| Formula | System | Method | Remark | Offset of the highest occupied level from that of the polar Pca2_1 film, aligned at the anions [eV] | CBM position referenced to the CBM of the polar Pca21 film, using anion alignment [eV] |
|---|---|---|---|---|---|
| monoclinic ZrO2, space group P21/c, with Ti substituted on 6.25% of the cation sublattice | εxx = εyy = -1% referred to the polar phase's (111) plane, this phase's own lowest-energy orientation, one SQS realization, Zr30Ti2O64 | HSE06 on r2SCAN+rVV10 geometries | not checked against measurements; the monoclinic phase is strongly distorted | -0.21 | 0.15 |